According to GGA-PBEsol, tetragonal La2MgSiO6 (space group I4/m, no. 87) (remark: doubtful: two programs disagree under PBEsol) has a minimum optical phonon frequency ω_min at the Γ point (imaginary modes negative) of -37.18 cm⁻¹.